scalar-relativistic ωB97M-V run on an isolated pair of neutral He and Bi atoms, lowest electronic state found, relative to the separate atoms (remark: not checked against measurements) finished: two-body interaction energy at 0.1 Å separation = 10045.0 eV, two-body interaction energy at 0.125 Å separation = 6830.6 eV, two-body interaction energy at 0.15 Å separation = 4853.7 eV, two-body interaction energy at 0.2 Å separation = 2709.9 eV, two-body interaction energy at 0.25 Å separation = 1686.6 eV, two-body interaction energy at 0.3 Å separation = 1125.1 eV
scalar-relativistic MP2 run on Mg–Mg pair (neutral atoms, isolated), lowest-lying state found, measured from the free-atom dissociation limit (remark: not checked against measurements) finished: two-body interaction energy at 0.8 Å separation = 98.28 eV, two-body interaction energy at 0.9 Å separation = 61.75 eV, two-body interaction energy at 1 Å separation = 40.78 eV, two-body interaction energy at 1.1 Å separation = 28.41 eV, two-body interaction energy at 1.2 Å separation = 20.82 eV, two-body interaction energy at 1.3 Å separation = 15.93 eV
scalar-relativistic r²SCAN run on isolated neutral Co–Rh atom pair, lowest-lying state found, measured from the free-atom dissociation limit (remark: not checked against measurements; r2SCAN's free Co atom has a configuration that isn't the lowest in CCSD(T)) finished: two-body interaction energy at 0.9 Å separation = 182.3 eV, two-body interaction energy at 1 Å separation = 109.2 eV, two-body interaction energy at 1.1 Å separation = 65.48 eV, two-body interaction energy at 1.2 Å separation = 38.85 eV, two-body interaction energy at 1.3 Å separation = 22.46 eV, two-body interaction energy at 1.4 Å separation = 12.39 eV
scalar-relativistic MP2 run on isolated neutral Mn–Te atom pair, lowest-lying state found, measured from the free-atom dissociation limit (remark: not checked against measurements) finished: two-body interaction energy at 0.7 Å separation = 639.0 eV, two-body interaction energy at 0.8 Å separation = 397.8 eV, two-body interaction energy at 0.9 Å separation = 256.8 eV, two-body interaction energy at 1 Å separation = 167.3 eV, two-body interaction energy at 1.1 Å separation = 106.6 eV, two-body interaction energy at 1.2 Å separation = 69.94 eV
scalar-relativistic CCSD(T) run on an isolated pair of neutral Rb and Hf atoms, lowest electronic state found, relative to the separate atoms (remark: not checked against measurements; lacks spin-orbit coupling, which matters here) finished: two-body interaction energy at 1.1 Å separation = 146.7 eV, two-body interaction energy at 1.2 Å separation = 97.88 eV, two-body interaction energy at 1.3 Å separation = 66.64 eV, two-body interaction energy at 1.4 Å separation = 45.87 eV, two-body interaction energy at 1.5 Å separation = 31.98 eV, two-body interaction energy at 1.6 Å separation = 22.42 eV
scalar-relativistic CCSD(T) run on an isolated pair of neutral Mn and Hf atoms, lowest electronic state found, relative to the separate atoms (remark: not checked against measurements) finished: two-body interaction energy at 0.35 Å separation = 6590.4 eV, two-body interaction energy at 0.4 Å separation = 4461.1 eV, two-body interaction energy at 0.8 Å separation = 362.0 eV, two-body interaction energy at 0.9 Å separation = 205.5 eV
scalar-relativistic PBE0 run on isolated neutral Ru–Pd atom pair, lowest-lying state found, measured from the free-atom dissociation limit (remark: not checked against measurements) finished: two-body interaction energy at 0.35 Å separation = 8097.7 eV, two-body interaction energy at 0.4 Å separation = 5550.8 eV, two-body interaction energy at 0.45 Å separation = 3943.7 eV, two-body interaction energy at 0.5 Å separation = 2900.6 eV, two-body interaction energy at 0.6 Å separation = 1655.4 eV, two-body interaction energy at 0.7 Å separation = 961.7 eV
scalar-relativistic PBE0 run on an isolated pair of neutral Al and Mn atoms, lowest electronic state found, relative to the separate atoms (remark: not checked against measurements) finished: two-body interaction energy at 0.15 Å separation = 11076.1 eV, two-body interaction energy at 0.2 Å separation = 6322.8 eV, two-body interaction energy at 0.25 Å separation = 4012.4 eV, two-body interaction energy at 0.3 Å separation = 2702.0 eV, two-body interaction energy at 0.35 Å separation = 1824.6 eV, two-body interaction energy at 0.4 Å separation = 1267.0 eV
scalar-relativistic PBE0 run on isolated neutral Mg–I atom pair, lowest-lying state found, measured from the free-atom dissociation limit (remark: not checked against measurements) finished: two-body interaction energy at 1.8 Å separation = 4.175 eV, two-body interaction energy at 2 Å separation = 0.346 eV, two-body interaction energy at 2.2 Å separation = -1.460 eV, two-body interaction energy at 2.4 Å separation = -2.179 eV
scalar-relativistic r²SCAN run on isolated neutral Ar–Br atom pair, lowest-lying state found, measured from the free-atom dissociation limit (remark: not checked against measurements) finished: two-body interaction energy at 0.5 Å separation = 1214.4 eV, two-body interaction energy at 0.6 Å separation = 681.5 eV, two-body interaction energy at 0.7 Å separation = 420.2 eV, two-body interaction energy at 0.8 Å separation = 275.5 eV, two-body interaction energy at 0.9 Å separation = 185.0 eV, two-body interaction energy at 1 Å separation = 124.4 eV
scalar-relativistic PBE0 run on isolated neutral Te–Os atom pair, lowest-lying state found, measured from the free-atom dissociation limit (remark: not checked against measurements; lacks spin-orbit coupling, which matters here) finished: two-body interaction energy at 2 Å separation = -0.270 eV, two-body interaction energy at 2.2 Å separation = -2.709 eV
scalar-relativistic CCSD(T) run on isolated neutral As–Kr atom pair, lowest-lying state found, measured from the free-atom dissociation limit (remark: not checked against measurements) finished: two-body interaction energy at 3.25 Å separation = 0.140 eV, two-body interaction energy at 3.5 Å separation = 0.050 eV, two-body interaction energy at 3.75 Å separation = 0.010 eV
scalar-relativistic PBE0 run on isolated neutral Sb–Ta atom pair, lowest-lying state found, measured from the free-atom dissociation limit (remark: not checked against measurements) finished: two-body interaction energy at 0.4 Å separation = 8175.8 eV, two-body interaction energy at 0.45 Å separation = 5633.3 eV, two-body interaction energy at 0.5 Å separation = 4003.3 eV, two-body interaction energy at 0.6 Å separation = 2176.5 eV, two-body interaction energy at 0.7 Å separation = 1244.6 eV, two-body interaction energy at 0.8 Å separation = 732.2 eV
scalar-relativistic ωB97M-V run on isolated neutral Be–Ga atom pair, lowest-lying state found, measured from the free-atom dissociation limit (remark: not checked against measurements) finished: two-body interaction energy at 0.8 Å separation = 59.97 eV, two-body interaction energy at 0.9 Å separation = 39.29 eV, two-body interaction energy at 1 Å separation = 26.71 eV, two-body interaction energy at 1.1 Å separation = 18.52 eV, two-body interaction energy at 1.2 Å separation = 12.90 eV, two-body interaction energy at 1.3 Å separation = 8.937 eV
scalar-relativistic ωB97M-V run on isolated neutral Sc–Sr atom pair, lowest-lying state found, measured from the free-atom dissociation limit (remark: not checked against measurements) finished: two-body interaction energy at 1.2 Å separation = 63.17 eV, two-body interaction energy at 1.3 Å separation = 43.59 eV, two-body interaction energy at 1.4 Å separation = 30.36 eV, two-body interaction energy at 1.5 Å separation = 21.30 eV, two-body interaction energy at 1.6 Å separation = 15.04 eV, two-body interaction energy at 1.8 Å separation = 7.765 eV
scalar-relativistic Hartree-Fock run on isolated neutral Ar–K atom pair, lowest-lying state found, measured from the free-atom dissociation limit (remark: not checked against measurements) finished: two-body interaction energy at 1.6 Å separation = 16.66 eV, two-body interaction energy at 1.8 Å separation = 8.782 eV, two-body interaction energy at 2 Å separation = 4.531 eV, two-body interaction energy at 2.2 Å separation = 2.325 eV, two-body interaction energy at 2.4 Å separation = 1.211 eV, two-body interaction energy at 2.6 Å separation = 0.657 eV